Calculated properties

TS2 for Ta–O bond cleavage in TaO(OH)2-OTaO(OH)2 (Ta2O5 cluster model) by aqueous HF2⁻, 6 further explicit waters, etchant at 1 mol/L, a path on which the metal first binds the new group; at this point: Ta-F forms and 2 H transfers; ωB97M-V/SMD//B3LYP-D4; Wiberg bond index of the Ta–O bond to the leaving group: 0.85; partial charge on the central Ta from IAO population analysis: 1.96 e; IAO partial charge of the leaving oxygen atom: -0.83 e; Wiberg bond index (WBI) for the incipient Ta–F bond: 0.04